The initial uptake of trichloro(cyclopentadienyl)hafnium with no inhibitor on non-crystalline WO₃ bearing 4.1 surface OH per nm² to mimic the native oxide of W metal in comparison with non-crystalline SiO₂ bearing 4.1 surface OH per nm² (p_precursor = 10 Pa) was studied in transition-state theory on ωB97M-V//r2SCAN+rVV10 (no better than guessing on published processes) (remark: r2SCAN+rVV10 missed its lab check on sticking probabilities; first steps on ideal surfaces, not a film's selectivity; one patch of a glass that a learned potential made; the slab has a lower form; this approach missed its lab check on selectivity; uptake on SiO2 may be too low), where its decimal log of the ratio of uptake rates on oxidized W and on SiO₂ at 150 °C equals 1.6, its decimal log of the ratio of uptake rates on oxidized W and on SiO₂ at 250 °C equals 1.4 and its decimal log of the ratio of uptake rates on oxidized W and on SiO₂ at 350 °C equals 1.1.